{"formula": "Sb for Si in plane 3 (site 3, with 4 Si as neighbours) at a contact of amorphous Ti0.50Si0.50 on Si, sample 1", "xc": "HSE06+SOC", "E_seg relative to the bulk [eV]": -0.59, "change in n-type Schottky barrier height [eV]": -0.277}
{"formula": "substitutional tin impurity at the a-Ti₀.₅₀(Si,Ge)0.50-on-Si₀.₅Ge₀.₅ contact (sample 15, atomic plane 1, Si site 1, first shell of 3 Ge and 1 Si)", "xc": "PET-MAD (a learned potential, unrelaxed)", "E_seg relative to the bulk [eV]": -0.419}
{"formula": "selenium dopant replacing silicon at film site 8, next to 7 Ti and 3 Si atoms, in sample 17 of an amorphous Ti₀.₅₀Si₀.₅₀ contact to silicon", "xc": "PET-MAD (a learned potential, unrelaxed)", "E_seg relative to the bulk [eV]": -0.35}
{"formula": "substitutional arsenic impurity at the amorphous-Ti₀.₅₀Si₀.₅₀-on-Si contact (sample 11, atomic plane 1, Si site 1, first shell of 3 Ti and 3 Si)", "xc": "r2SCAN (VASP, relaxed, force limit: 0.01)", "E_seg relative to the bulk [eV]": -0.848, "change in n-type Schottky barrier height [eV]": -0.00619, "extra volume due to the impurity atom [Å3]": 0.156}
{"formula": "substitutional indium impurity at the amorphous-Zr₀.₅₀Si₀.₅₀-on-Si contact (sample 3, atomic plane 2, Si site 4, first shell of 1 Zr and 4 Si)", "xc": "r2SCAN (VASP, relaxed, spin orbit: False)", "E_seg relative to the bulk [eV]": -1.44, "change in n-type Schottky barrier height [eV]": 0.236, "extra volume due to the impurity atom [Å3]": 6.49}
{"formula": "Sn for Si in the film (site 9, with 5 Ti and 2 Si as neighbours) at a contact of amorphous Ti0.50Si0.50 on Si, wide sample 10", "xc": "PET-MAD (a learned potential, unrelaxed)", "E_seg relative to the bulk [eV]": -0.000551}
{"formula": "B substituting for Ge in the amorphous Ti₀.₅₀(Si,Ge)0.50 contact film on Si₀.₅Ge₀.₅ (site 5 with 2 Ti, 2 Ge and 2 Si neighbors, wide sample 9)", "xc": "r2SCAN (VASP, relaxed)", "E_seg relative to the bulk [eV]": 0.0819, "change in n-type Schottky barrier height [eV]": 0.0118, "extra volume due to the impurity atom [Å3]": -11.9}
{"formula": "P for Si in plane 5 (site 1, with 2 Ge and 2 Si as neighbours) at a contact of amorphous Ti0.33(Si,Ge)0.67 on Si0.5Ge0.5, sample 2", "xc": "HSE06 (our DFT code, unrelaxed)", "E_seg relative to the bulk [eV]": -0.536, "change in n-type Schottky barrier height [eV]": -1.38}
{"formula": "Sb_i in the a-Ti₀.₆₂(Si,Ge)0.38 layer of a contact to Si₀.₅Ge₀.₅ (site 3, coordination 4 Ti + 1 Ge + 3 Si, sample 4)", "xc": "r2SCAN (VASP, relaxed)", "E_seg relative to the bulk [eV]": -1.66, "change in n-type Schottky barrier height [eV]": 0.0726, "extra volume due to the impurity atom [Å3]": 6.24}
{"formula": "sample 4 of the contact of amorphous Ti₀.₃₃Si₀.₆₇ on silicon with Si replaced by B at plane 5, site 4 (4 Si neighbours)", "xc": "PET-MAD (a learned potential, unrelaxed)", "E_seg relative to the bulk [eV]": 0.0852}
{"formula": "sample 17 of the contact of amorphous Ti₀.₅₀Si₀.₅₀ on silicon with Si replaced by In at plane 3, site 4 (4 Si neighbours)", "xc": "PET-MAD (a learned potential, unrelaxed)", "E_seg relative to the bulk [eV]": -1.10}
{"formula": "sulfur dopant replacing silicon at site 1 of atomic plane 4 (coordinated by 4 Si) at the interface between silicon and amorphous Ti₀.₅₀Si₀.₅₀, wide sample 9", "xc": "r2SCAN (VASP, relaxed)", "E_seg relative to the bulk [eV]": -0.404, "change in n-type Schottky barrier height [eV]": -0.449, "extra volume due to the impurity atom [Å3]": -0.956}
{"formula": "substitutional S on Si site 1 (3 Ti, 2 Ge and 1 Si neighbors) in plane 1 of the amorphous Ti₀.₅₀(Si,Ge)0.50/Si₀.₅Ge₀.₅ interface (sample 6)", "xc": "r2SCAN (VASP, relaxed)", "E_seg relative to the bulk [eV]": -3.14, "change in n-type Schottky barrier height [eV]": -0.142, "extra volume due to the impurity atom [Å3]": -17.0}
{"formula": "gallium dopant replacing germanium at film site 11, next to 8 Ti and 1 Ge atoms, in sample 1 of an amorphous Ti₀.₅₀Ge₀.₅₀ contact to germanium", "xc": "HSE06+SOC", "E_seg relative to the bulk [eV]": 0.181, "change in n-type Schottky barrier height [eV]": -0.00967}
{"formula": "substitutional Sb on Ge site 4 in atomic layer 3, with 4 Si as nearest neighbours, at an amorphous Ni₀.₅₀(Si,Ge)0.50 contact to Si₀.₅Ge₀.₅ (sample 2)", "xc": "PET-MAD (a learned potential, unrelaxed)", "E_seg relative to the bulk [eV]": -0.29}
{"formula": "Se substituting for Si in the amorphous Ti₀.₅₀(Si,Ge)0.50 film of a contact to Si₀.₅Ge₀.₅ (sample 4, site 1, 4 Ti and 3 Si neighbors)", "xc": "HSE06+SOC", "E_seg relative to the bulk [eV]": -2.22, "change in n-type Schottky barrier height [eV]": 0.0797}